According to LAK on r²SCAN geometries, an O atom (neighbours Ga at 1.84 Å (which has 4 O), Ga at 1.88 Å (5 O), In at 2.09 Å (4 O); 2.92 Å from the defect) at an O vacancy with one H 3.9 Å away (charge 0; as H on metal; the missing O was bonded to 1 In and 2 Ga; the metals nearest to the vacant site are Ga at 1.8 Å, In at 1.8 Å, Ga at 2.3 Å, In at 3.3 Å and Ga at 3.5 Å) in amorphous In-Ga oxide (In:Ga = 1:5) (remark: not checked against measurements; a learned potential made the glass; this form is never the stable one in HSE06) has a one-third of the trace of the ¹⁷O hyperfine tensor of -54.9 MHz, a principal ¹⁷O HFCC (smallest in magnitude) of -43.4 MHz, a principal ¹⁷O HFCC (middle in magnitude) of -43.7 MHz and a principal ¹⁷O hyperfine coupling constant of largest magnitude of -77.7 MHz.

According to r²SCAN+rVV10, rock salt Al0.75Sc0.25N with Mg on 4.17% of the cation sites and Hf on 4.17% of the cation sites (stress-free, one quasi-random Al32Sc12Hf2Mg2N48 cell) has an average effective coordination number of Al of 5.9, an average bond length lav of Al of 2.067 angstrom, an average effective coordination number of Sc of 5.9, an average bond length lav of Sc of 2.162 angstrom, an average effective coordination number of Mg of 5.9 and an average bond length lav of Mg of 2.174 angstrom.

According to DFT-r2SCAN, the complex formed by Fe at the Ga position and a N vacancy in GaN (total magnetization (μB): 4 for q = 0, 3 for q = -1) (remark: this method missed its lab check) has a (-/0) thermodynamic transition level above the valence band edge of 1.70 eV and a (-/0) thermodynamic transition level below the conduction band edge of 0.66 eV.

At the DFT-r2SCAN level, Ru at the Ti position in rutile TiO2 in P4_2/mnm (total magnetization (μB): 1 for q = +3, 2 for q = +2) (remark: depends on the cell's size) shows a generalised configuration coordinate offset ΔQ between the +3 and +2 charge states of 2.16 amu^½ Å and a max. atomic displacement, +3/+2 of 0.10 angstrom.

At the r²SCAN+rVV10//rev-vdW-DF2 level, the surface reaction ZrF2* + H* → ZrF* + HF* on D0₂₃-structured ZrAl3(110) terminated by Al (remark: the same calculation in rev-vdW-DF2 missed its lab check; the saddle is only one stage's, and another may be higher; DFT didn't follow the whole path) shows an energy barrier measured from the isolated adsorbed reactants of 2.43 eV.

According to DFT-r2SCAN, an O atom (bonded to 2 In, 1 Ga and 1 Zn; 3.22 Å from the defect) at interstitial H (charge -1; as H on metal; nearest metals In at 1.8 Å, In at 2.2 Å, Zn at 2.8 Å, In at 3.2 Å and Ga at 3.4 Å) in amorphous In-Ga-Zn-O (In:Ga:Zn = 3:2:1) (remark: not checked against measurements; a learned potential made the glass; usually not the lowest form at this charge; without the cell's charged background, about 0.2 eV higher per unit of positive charge; with the core hole its sign may differ) has an initial-state O 1s binding energy relative to the average for oxygen in the defect-free film of 0.20 eV and an initial-state contribution to the O 1s binding energy shift, referenced to the same atom with no defect present of -0.13 eV.

At the DFT-r2SCAN level, Mg/Hf co-substituted GaN in the layered hexagonal phase, kept flat, with cation-site fractions of 16.7% and 16.7%, respectively (on a wurtzite-phase (0001) template at -2% epitaxial strain, single quasirandom Ga32Mg8Hf8N48 supercell) (remark: not checked against measurements) shows a total energy relative to the wurtzite-structure film of 455.9 meV per formula unit.

At the CCSD(T) with measured sublimation enthalpies level, the reaction NiCp(NO)(g) + 5 O2(g) → Ni(s) + 5 CO2(g) + 3/2 H2(g) + 1/2 N2(g) + H2O(g) shows a ΔH(298 K) of reaction of -24.25 eV.